[DFT (r2SCAN)] ZnF2 (Pbcn): lattice thermal conductivity anisotropy κ_max/κ_min at room temperature (r2SCAN) = 1.2, lattice thermal conductivity along the least conductive direction at room temperature (r2SCAN) = 4.89 W/m·K, mean relative phonon linewidth at room temperature (BTE, r2SCAN) = 3.2 %, largest eigenvalue of κ_lat (r2SCAN, phonon BTE, T = 300 K) = 5.69 W/m·K, mean free path above which phonons carry half of the heat at room temperature (Boltzmann transport, r²SCAN) = 15.1 nm, average lattice thermal conductivity κL at room temperature without isotope scattering (Boltzmann transport equation, r2SCAN) = 5.20 W/m·K
[DFT (r2SCAN)] RbZnAlP2 (Cccm): lattice thermal conductivity anisotropy κ_max/κ_min at room temperature (r2SCAN) = 2.8, lattice thermal conductivity along the least conductive direction at room temperature (r2SCAN) = 1.19 W/m·K, average frequency-normalised phonon broadening at room temperature at the r2SCAN level = 2.5 %, largest eigenvalue of κ_lat (r2SCAN, phonon BTE, T = 300 K) = 3.37 W/m·K, mean free path above which phonons carry half of the heat at room temperature (Boltzmann transport, r²SCAN) = 11.9 nm, average lattice thermal conductivity κL at room temperature without isotope scattering (Boltzmann transport equation, r2SCAN) = 2.37 W/m·K